Relaxed structures from a DFT study of the etch step (*Ge)(*Si)GeCl2 → the surface without it + GeCl2(g) (GeCl2 leaving; once the site has reacted with 1 HCl) on Si0.5Ge0.5(100)-(2×1), with one Cl on each dimer atom

They can include metastable forms, forms that only their symmetry keeps from distorting, and reference structures, such as a clean host or a free molecule. Many lattices were held, and may come from another functional. Learned potentials proposed many of the starting structures, and made any amorphous part.

A slab (9 Cl, 28 Ge, 17 H and 28 Si atoms), relaxed in r2SCAN+rVV10 with the first 32 atoms held:
82
Lattice="11.0667 0 0 0 11.0667 0 0 0 27.5" pbc="T T F"
H 3.596 0.844 6.008
H 9.13 0.837 6.005
H 4.705 1.918 6.013
H 10.255 1.961 6.027
H 0.814 3.578 6.035
H 6.37 3.603 6.013
H 1.926 4.693 6.019
H 7.489 4.716 6.039
H 9.122 6.337 6.039
H 3.593 6.367 6
H 4.722 7.495 6.027
H 10.248 7.492 6.04
H 0.82 9.111 6.042
H 6.348 9.117 6.04
H 1.931 10.231 6.012
H 7.464 10.232 6.009
Ge 2.767 0 6.954
Ge 8.3 0 6.954
Si 0 2.767 6.954
Ge 5.533 2.767 6.954
Ge 2.767 5.533 6.954
Si 8.3 5.533 6.954
Si 0 8.3 6.954
Si 5.533 8.3 6.954
Si 1.383 1.383 8.337
Ge 6.917 1.383 8.337
Si 4.15 4.15 8.337
Ge 9.683 4.15 8.337
Si 1.383 6.917 8.337
Si 6.917 6.917 8.337
Ge 4.15 9.683 8.337
Ge 9.683 9.683 8.337
Si 2.734 2.8 9.663
Si 0.053 5.528 9.694
Ge 5.533 5.534 9.728
Ge 2.755 8.28 9.749
Si 8.268 8.288 9.682
Si 5.531 11.047 9.711
Ge 11.064 0.046 9.758
Ge 8.321 2.751 9.782
Ge 4.102 1.375 11.012
Ge 9.683 6.908 11.018
Si 1.392 4.151 11.088
Si 6.934 4.168 11.079
Ge 6.868 9.624 11.127
Si 1.395 9.706 11.069
Si 9.706 1.405 11.209
Ge 4.162 6.921 11.236
Ge 5.522 2.779 12.39
Si 8.278 5.553 12.387
Ge 0.005 8.351 12.423
Si 2.729 11.056 12.408
Si 0.051 2.816 12.495
Ge 8.277 11.035 12.538
Ge 2.743 5.477 12.626
Si 5.54 8.285 12.674
Si 1.41 1.393 13.78
Ge 9.691 4.235 13.822
Ge 6.822 1.366 13.895
Si 6.967 6.798 13.912
Si 9.667 9.643 13.86
Si 4.101 9.791 13.86
Ge 4.255 4.102 14.01
Ge 1.292 6.942 13.962
H 1.266 9.851 15.027
Si 0.194 10.886 14.994
Ge 3.254 2.186 15.136
Ge 7.865 3.21 15.056
Ge 8.802 7.778 15.118
Si 5.006 0.449 15.151
Si 6.173 4.96 15.199
Si 10.538 6.026 15.18
Ge 2.758 8.384 15.29
Cl 4.37 7.123 16.045
Cl 10.781 0.346 16.892
Cl 8.427 2.672 17.076
Cl 10.992 5.498 17.098
Cl 8.258 8.32 17.143
Cl 5.47 10.962 17.06
Cl 2.681 2.658 17.171
Cl 6.109 5.064 17.253
Cl 2.071 8.934 17.275

A slab (9 Cl, 28 Ge, 17 H and 28 Si atoms), relaxed in r2SCAN+rVV10 with the first 32 atoms held:
82
Lattice="11.0667 0 0 0 11.0667 0 0 0 27.5" pbc="T T F"
H 3.596 0.844 6.008
H 9.13 0.837 6.005
H 4.705 1.918 6.013
H 10.255 1.961 6.027
H 0.814 3.578 6.035
H 6.37 3.603 6.013
H 1.926 4.693 6.019
H 7.489 4.716 6.039
H 9.122 6.337 6.039
H 3.593 6.367 6
H 4.722 7.495 6.027
H 10.248 7.492 6.04
H 0.82 9.111 6.042
H 6.348 9.117 6.04
H 1.931 10.231 6.012
H 7.464 10.232 6.009
Ge 2.767 0 6.954
Ge 8.3 0 6.954
Si 0 2.767 6.954
Ge 5.533 2.767 6.954
Ge 2.767 5.533 6.954
Si 8.3 5.533 6.954
Si 0 8.3 6.954
Si 5.533 8.3 6.954
Si 1.383 1.383 8.337
Ge 6.917 1.383 8.337
Si 4.15 4.15 8.337
Ge 9.683 4.15 8.337
Si 1.383 6.917 8.337
Si 6.917 6.917 8.337
Ge 4.15 9.683 8.337
Ge 9.683 9.683 8.337
Si 2.73 2.779 9.689
Si 0.05 5.523 9.696
Ge 5.512 5.553 9.712
Ge 2.75 8.286 9.741
Si 8.292 8.284 9.679
Si 5.539 11.052 9.711
Ge 0.008 0.037 9.762
Ge 8.326 2.745 9.778
Si 6.912 4.176 11.029
Ge 9.701 6.91 11.036
Ge 4.096 1.325 11.061
Si 1.371 4.141 11.098
Si 1.393 9.687 11.086
Ge 6.941 9.682 11.102
Si 9.718 1.4 11.205
Ge 4.133 6.928 11.228
Si 8.247 5.543 12.342
Ge 5.513 2.811 12.359
Si 0.034 2.786 12.516
Ge 0.019 8.348 12.471
Si 2.715 10.976 12.498
Ge 8.334 0.002 12.603
Ge 2.642 5.536 12.614
Si 5.592 8.332 12.554
Si 1.4 1.356 13.822
Ge 9.595 4.191 13.797
Si 6.969 6.878 13.812
Ge 6.862 1.484 13.89
Ge 4.183 4.156 13.908
Si 9.747 9.667 13.934
Si 4.314 9.816 13.872
Ge 1.334 7.024 14.067
Si 10.487 5.988 15.009
Si 5.071 0.585 15.125
Ge 3.254 2.242 15.095
Ge 7.725 3.38 15.127
Si 6.017 5.144 15.079
Ge 8.8 7.779 15.09
Si 0.251 10.894 15.16
Cl 4.048 8.573 15.605
H 1.336 9.973 15.578
Ge 2.284 6.848 16.472
Cl 10.457 0.694 16.798
Cl 10.91 5.298 16.938
Cl 5.595 5.645 17.026
Cl 5.58 0.144 17.054
Cl 2.696 2.704 17.144
Cl 8.232 8.258 17.127
Cl 8.068 3.033 17.239
Cl 1.235 8.38 17.653

A slab (9 Cl, 28 Ge, 17 H and 28 Si atoms), relaxed in r2SCAN+rVV10 with the first 32 atoms held:
82
Lattice="11.0667 0 0 0 11.0667 0 0 0 27.5" pbc="T T F"
H 3.596 0.844 6.008
H 9.13 0.837 6.005
H 4.705 1.918 6.013
H 10.255 1.961 6.027
H 0.814 3.578 6.035
H 6.37 3.603 6.013
H 1.926 4.693 6.019
H 7.489 4.716 6.039
H 9.122 6.337 6.039
H 3.593 6.367 6
H 4.722 7.495 6.027
H 10.248 7.492 6.04
H 0.82 9.111 6.042
H 6.348 9.117 6.04
H 1.931 10.231 6.012
H 7.464 10.232 6.009
Ge 2.767 0 6.954
Ge 8.3 0 6.954
Si 0 2.767 6.954
Ge 5.533 2.767 6.954
Ge 2.767 5.533 6.954
Si 8.3 5.533 6.954
Si 0 8.3 6.954
Si 5.533 8.3 6.954
Si 1.383 1.383 8.337
Ge 6.917 1.383 8.337
Si 4.15 4.15 8.337
Ge 9.683 4.15 8.337
Si 1.383 6.917 8.337
Si 6.917 6.917 8.337
Ge 4.15 9.683 8.337
Ge 9.683 9.683 8.337
Ge 11.046 0.068 9.744
Si 2.73 2.794 9.689
Si 0.053 5.52 9.696
Ge 5.56 5.508 9.713
Ge 2.764 8.27 9.734
Si 8.265 8.294 9.699
Si 5.536 11.052 9.716
Ge 8.323 2.75 9.782
Ge 4.107 1.354 11.044
Ge 9.699 6.906 11.02
Si 1.384 9.718 11
Si 1.368 4.147 11.119
Si 6.944 4.149 11.101
Si 9.698 1.425 11.222
Ge 4.187 6.879 11.186
Ge 6.882 9.669 11.157
Ge 5.525 2.766 12.431
Si 8.316 5.535 12.392
Ge 0.062 8.358 12.389
Si 2.721 10.977 12.403
Ge 8.3 0.014 12.603
Si 0.034 2.798 12.553
Ge 2.726 5.522 12.607
Si 5.504 8.29 12.623
Si 1.401 1.301 13.781
Si 6.993 6.866 13.818
Si 9.773 9.679 13.841
Ge 9.74 4.3 13.921
Ge 1.646 7.295 13.943
Si 3.838 9.471 13.855
Ge 6.757 1.337 13.996
Ge 4.177 4.1 13.993
Ge 8.845 7.843 15.043
Si 4.842 0.23 15.141
Ge 3.229 2.112 15.109
Si 6.059 5.122 15.077
Si 10.733 6.249 15.106
Ge 7.758 3.341 15.192
Si 0.175 10.924 15.157
H 1.123 10.032 15.875
Cl 10.164 0.934 16.529
Cl 5.71 5.758 17.028
Cl 2.595 2.516 17.149
Cl 10.983 5.733 17.102
Ge 2.854 6.03 17.103
Cl 8.33 8.399 17.077
Cl 5.387 10.914 17.07
Cl 8.01 3.169 17.342
Cl 2.896 8.26 17.31
Cl 2.866 5.515 19.228

A slab (7 Cl, 27 Ge, 17 H and 28 Si atoms), relaxed in r2SCAN+rVV10 with the first 32 atoms held:
79
Lattice="11.0667 0 0 0 11.0667 0 0 0 27.5" pbc="T T F"
H 3.596 0.844 6.008
H 9.13 0.837 6.005
H 4.705 1.918 6.013
H 10.255 1.961 6.027
H 0.814 3.578 6.035
H 6.37 3.603 6.013
H 1.926 4.693 6.019
H 7.489 4.716 6.039
H 9.122 6.337 6.039
H 3.593 6.367 6
H 4.722 7.495 6.027
H 10.248 7.492 6.04
H 0.82 9.111 6.042
H 6.348 9.117 6.04
H 1.931 10.231 6.012
H 7.464 10.232 6.009
Ge 2.767 0 6.954
Ge 8.3 0 6.954
Si 0 2.767 6.954
Ge 5.533 2.767 6.954
Ge 2.767 5.533 6.954
Si 8.3 5.533 6.954
Si 0 8.3 6.954
Si 5.533 8.3 6.954
Si 1.383 1.383 8.337
Ge 6.917 1.383 8.337
Si 4.15 4.15 8.337
Ge 9.683 4.15 8.337
Si 1.383 6.917 8.337
Si 6.917 6.917 8.337
Ge 4.15 9.683 8.337
Ge 9.683 9.683 8.337
Ge 11.041 0.071 9.743
Si 2.726 2.798 9.688
Si 0.049 5.523 9.698
Ge 5.562 5.507 9.712
Ge 2.763 8.271 9.735
Si 8.266 8.295 9.704
Si 5.536 11.049 9.713
Ge 8.324 2.749 9.782
Ge 4.103 1.351 11.031
Ge 9.694 6.903 11.031
Si 1.376 9.719 10.997
Si 1.358 4.147 11.12
Si 6.949 4.149 11.099
Si 9.693 1.422 11.227
Ge 4.193 6.883 11.183
Ge 6.883 9.673 11.16
Ge 5.537 2.744 12.409
Si 8.305 5.537 12.407
Ge 0.057 8.365 12.394
Si 2.713 10.982 12.394
Ge 8.298 0.011 12.618
Si 0.022 2.798 12.559
Ge 2.73 5.52 12.594
Si 5.513 8.29 12.625
Si 1.397 1.303 13.78
Si 6.985 6.863 13.845
Si 3.843 9.481 13.836
Ge 4.192 4.083 13.939
Ge 9.727 4.299 13.932
Ge 1.628 7.278 13.932
Si 9.764 9.665 13.861
Ge 6.756 1.343 14.01
Si 4.825 0.238 15.128
Ge 3.226 2.133 15.096
Si 5.995 5.139 15.099
Si 10.76 6.219 15.138
Ge 8.86 7.813 15.072
Ge 7.718 3.372 15.207
Si 0.167 10.93 15.159
H 1.114 10.049 15.894
Cl 10.156 0.953 16.523
Cl 5.435 5.757 16.973
Cl 2.608 2.568 17.134
Cl 0.05 5.666 17.078
Cl 8.343 8.366 17.11
Cl 5.315 10.863 17.068
Cl 7.957 3.175 17.357
